DFT results

Formula, Space group, Case, Method, Remark, Result, measured
La2Pd4Al3Si, P-4m2, in the La2Pd4Ga3Si lattice, r2SCAN, -, computed energy band gap 0.00 eV, -
CsSiN, P4/nmm, -, HSE06, -, computed energy band gap 3.57 eV, -
Cu2ZnGeTe4, I-42m, [001]–[100] shear strain: +3.38%, SOGGA, -, strain energy per atom 3.206 meV atom⁻¹; tangential stress 1.122 GPa, -
NiAgGa4, P4/mmm, -1% uniaxial strain along [001], LDA, -, average DOS within approximately ±0.2 eV of the Fermi level 0.357 states/eV per atom, -
C4H6O2, P21/c, -, r²SCAN+D3(BJ)-ATM, -, V/N 9.0 A^3/atom, -
WMo5, P-3m1, -, PBEsol, -, average DOS within approximately ±0.2 eV of the Fermi level 0.627 states/eV per atom, -
HfZr2Pt2NiAl3, Ima2, -, HSE06, -, computed energy band gap 0.00 eV, -
Hf3RuC2N2, R-3m, -, PET-OMat-S (machine-learned potential), -, K0 247 GPa, -
Mg3Y4Ag, P4/mmm, -, PET-MAD-S 1.6 (machine-learned potential), without LO-TO splitting, highest optical phonon frequency at Γ 230 cm⁻¹, -
tin telluride, F-43m, -, LDA, -, E_form 0.14 eV/atom, SnTe (Fm-3m): formation enthalpy = -14.5 kcal/mol (298 K)
IrPtNi2Al4, I4mm, -, PBEsol, -, average DOS within approximately ±0.2 eV of the Fermi level 0.452 states/eV per atom; GH 61.66 GPa; Hill-averaged Young's modulus 167.3 GPa; single-crystal elastic constant C11 305.1 GPa; single-crystal elastic constant C12 100.6 GPa; single-crystal elastic constant C13 179.7 GPa, -
Sn3PtS7Te, R3m, +2% uniaxial strain along [0001], vdW-DF-C09, doubtful, me* 0.72 m_0, -